RhIr<sub>2</sub> in #164, dilute limit of Cu doping; DFT (r2SCAN); heat of solution of Cu 0.38 eV; heat of solution of Cu at saturation 0.38 eV; change of volume by one atom of Cu -1.9 Å³; excess of the heat at saturation over that from the element 0.00 eV
Ti<sub>2</sub>NbCd<sub>2</sub>N<sub>2</sub> in #160; DFT (r2SCAN); volume 13.9 Å³/atom
SrPbPt<sub>2</sub>O<sub>6</sub> in #11; hybrid DFT (HSE06); calculated band gap 2.88 eV
Na<sub>7</sub>HgIn<sub>9</sub>Se<sub>18</sub> in #149; r2SCAN+rVV10; volume 24.0 Å³/atom
orthorhombic Sb<sub>2</sub>Se<sub>3</sub>; HSE06+D3; formation energy -0.26 eV/atom [measured: formation enthalpy -127.6 kJ/mol (orthorhombic, 298 K)]
Mg<sub>6</sub>ZnAlSbTe<sub>7</sub> in #31; hybrid DFT (HSE06); calculated band gap 2.35 eV
Ba<sub>2</sub>SrIrO<sub>6</sub> in #12; r2SCAN, with HSE06's ε∞; static dielectric constant 19.6
Ir2Zn2Sb in Pcca, (012) surface; DFT (r2SCAN); work function 4.34 eV
Cs<sub>2</sub>NaCeF<sub>6</sub> in #225; r2SCAN+U (remark: the magnetic order is undecided); magnetic moment 0.10 μB/atom
InCr<sub>2</sub>Ti<sub>3</sub>N<sub>4</sub> in #194; DFT (r2SCAN); shear modulus 133 GPa; Young's modulus 328 GPa
K3TlSnS4 in P-43n; r2SCAN+rVV10; density 3.49 g/cm³; energy above competing phases 22 meV/atom; cohesive energy 3.37 eV/atom
Ca<sub>7</sub>Mn<sub>8</sub>Si<sub>17</sub>O<sub>48</sub> in #1; r2SCAN+U; energy above competing phases 44 meV/atom
RuTeSe in #198; DFT (r2SCAN); density 8.53 g/cm³; energy above competing phases 16 meV/atom; cohesive energy 4.14 eV/atom
NiRh<sub>2</sub>Pt<sub>2</sub> in #139, (001) surface plane; DFT (r2SCAN); work function 4.31 eV
stannite Ag<sub>2</sub>CdGeSe<sub>4</sub>; HSE06 with spin-orbit coupling; calculated band gap 0.78 eV
La<sub>2</sub>WO<sub>6</sub> in #15; DFT (r2SCAN); bulk modulus 107 GPa